Computed values

DD-r2SCAN gives As substituting for Al in α-Al<sub>2</sub>O<sub>3</sub> (space group R-3c, #167) (net spin 0 μB at charge +2 and 1 μB at charge +1) (remark: one charge is never the lowest (negative U); such values missed their lab check) a relaxation energy (charge +2, from the geometry of charge +1) of 2.18 eV, a Huang Rhys factor (charge +2, from the geometry of charge +1) of 27, an effective phonon energy (charge +2, along the +2/+1 configuration coordinate) of 76 meV, a relaxation energy (charge +1, from the geometry of charge +2) of 2.32 eV, a Huang Rhys factor (charge +1, from the geometry of charge +2) of 31 and an effective phonon energy (charge +1, along the +2/+1 configuration coordinate) of 71 meV.

HISS predicts that Ba substituting for Zr in monoclinic ZrO<sub>2</sub> (net spin 0 μB at charge 0 and 1 μB at charge -1) (remark: a lower electronic state was found; one charge is never the lowest (negative U); such values missed their lab check) has a relaxation energy (charge 0, from the geometry of charge -1) of 2.88 eV, a Huang Rhys factor (charge 0, from the geometry of charge -1) of 46, an effective phonon energy (charge 0, along the 0/-1 configuration coordinate) of 62 meV and an effective phonon energy (charge -1, along the 0/-1 configuration coordinate) of 38 meV.

r2SCAN with HSE06 band edges predicts that Ru substituting for Al in ordered Ga<sub>0.875</sub>Al<sub>0.125</sub>As (space group F-43m, #216) (an ordered alloy) (remark: unreliable, as a larger cell changes the relaxation energy greatly) has a relaxation energy (electron capture at charge +1) of 0.15 eV and a mean phonon energy (electron capture at charge +1) of 23 meV.

DD-r2SCAN predicts that an indium–oxygen divacancy in c-In<sub>2</sub>O<sub>3</sub> (on the In site with 6 O neighbours at a mean 2.19 Å, net spin 2 μB at charge +3 and 1 μB at charge +2) (remark: the same atoms are lower as another defect; such values missed their lab check) has a relaxation energy (charge +3, from the geometry of charge +2) of 1.06 eV, a Huang Rhys factor (charge +3, from the geometry of charge +2) of 33, an effective phonon energy (charge +3, along the +3/+2 configuration coordinate) of 28 meV, a relaxation energy (charge +2, from the geometry of charge +3) of 1.16 eV, a Huang Rhys factor (charge +2, from the geometry of charge +3) of 33 and an effective phonon energy (charge +2, along the +3/+2 configuration coordinate) of 31 meV.

HISS predicts that a defect pair of Al substituting for Si and interstitial H in beta-Si<sub>3</sub>N<sub>4</sub> (net spin 0 μB at charge 0 and 1 μB at charge -1, in a metastable form at charge -1) (remark: one charge is never the lowest (negative U); from an extrapolated curve; such values missed their lab check) has a relaxation energy (charge -1, from the geometry of charge 0) of 1.47 eV and a Huang Rhys factor (charge -1, from the geometry of charge 0) of 25.

r2SCAN gives interstitial O in MgO (space group Fm-3m) (net spin 0 μB at charge 0 and 1 μB at charge -1) (remark: one charge is never the lowest (negative U); such values missed their lab check) a relaxation energy (charge 0, from the geometry of charge -1) of 2.69 eV, a Huang Rhys factor (charge 0, from the geometry of charge -1) of 26, an effective phonon energy (charge 0, along the 0/-1 configuration coordinate) of 104 meV, an effective phonon energy (charge -1, along the 0/-1 configuration coordinate) of 73 meV and an emission width at 0 K (hole capture at charge -1) of 0.80 eV.

HISS gives Li substituting for Al in AlN (net spin 3 μB at charge +1 and 2 μB at charge 0, in a metastable form at charge 0) (remark: the spin is unsure; such values missed their lab check) a relaxation energy (charge +1, from the geometry of charge 0) of 0.93 eV, a Huang Rhys factor (charge +1, from the geometry of charge 0) of 14, an effective phonon energy (charge +1, along the +1/0 configuration coordinate) of 58 meV, a relaxation energy (charge 0, from the geometry of charge +1) of 0.99 eV, a Huang Rhys factor (charge 0, from the geometry of charge +1) of 14 and an effective phonon energy (charge 0, along the +1/0 configuration coordinate) of 64 meV.

HSE06 gives Re on Cd's site in zinc-blende CdTe (space group F-43m) (net spin 1 μB at charge +2 and 0 μB at charge +1) (remark: such values missed their lab check) a relaxation energy (charge +2, from the geometry of charge +1) of 0.17 eV, a Huang Rhys factor (charge +2, from the geometry of charge +1) of 14, an effective phonon energy (charge +2, along the +2/+1 configuration coordinate) of 11 meV, a relaxation energy (charge +1, from the geometry of charge +2) of 0.19 eV, a Huang Rhys factor (charge +1, from the geometry of charge +2) of 14 and an effective phonon energy (charge +1, along the +2/+1 configuration coordinate) of 13 meV.

DD-r2SCAN gives Tc substituting for Si in α-quartz SiO<sub>2</sub> (net spin 3 μB at charge -2 and 4 μB at charge -3, in a metastable form at charge -2) (remark: an unsure charge correction; such values missed their lab check) a relaxation energy (charge -2, from the geometry of charge -3) of 1.56 eV, a Huang Rhys factor (charge -2, from the geometry of charge -3) of 52, an effective phonon energy (charge -2, along the -2/-3 configuration coordinate) of 25 meV, a relaxation energy (charge -3, from the geometry of charge -2) of 1.56 eV, a Huang Rhys factor (charge -3, from the geometry of charge -2) of 55 and an effective phonon energy (charge -3, along the -2/-3 configuration coordinate) of 23 meV.

HSE06 gives In on Zn's site next to a vacancy of O in wurtzite ZnO (space group P63mc) (net spin 0 μB at charge +3 and 1 μB at charge +2, in a metastable form at charge +2) (remark: one charge is never the lowest (negative U); the pair isn't bound at some charges; from an extrapolated curve; such values missed their lab check) a relaxation energy (charge +2, from the geometry of charge +3) of 1.26 eV.

HSE06 predicts that N on O's site next to interstitial H in beta-Ga2O3 (space group C2/m) (on the O site with 3 Ga neighbours at a mean 1.87 Å, net spin 0 μB at charge +2 and 1 μB at charge +1, in a metastable form at charge +1) (remark: a lower electronic state was found; one charge is never the lowest (negative U); the pair isn't bound at some charges; such values missed their lab check) has a relaxation energy (charge +2, from the geometry of charge +1) of 2.32 eV, a Huang Rhys factor (charge +2, from the geometry of charge +1) of 28, an effective phonon energy (charge +2, along the +2/+1 configuration coordinate) of 82 meV and an effective phonon energy (charge +1, along the +2/+1 configuration coordinate) of 34 meV.

r2SCAN gives P on C's site next to interstitial C in 4H-SiC (space group P63mc) (on the hexagonal site of C, net spin 1 μB at charge 0 and 0 μB at charge -1) (remark: such values missed their lab check) a relaxation energy (charge 0, from the geometry of charge -1) of 0.38 eV, a Huang Rhys factor (charge 0, from the geometry of charge -1) of 6.1, an effective phonon energy (charge 0, along the 0/-1 configuration coordinate) of 56 meV, a relaxation energy (charge -1, from the geometry of charge 0) of 0.35 eV, a Huang Rhys factor (charge -1, from the geometry of charge 0) of 5.3 and an effective phonon energy (charge -1, along the 0/-1 configuration coordinate) of 57 meV.